{"formula": "(010) TiMo surface", "sg": "Cmmm", "case": "film thickness 4.6 Å", "xc": "LDA", "average nearest-neighbor distance [Å]": 2.600, "slab thickness between the outermost nuclei [Å]": 2.195, "shortest interatomic distance [Å]": 2.588}